compound	space group	case	functional	remark	substitution energy [eV]
Sc3Pt7Si4	P-1	Hf substituting for Sc (16-fold site), 1 in 6	mBEEF	doubtful: it includes the strain energy of another functional's geometry	1.04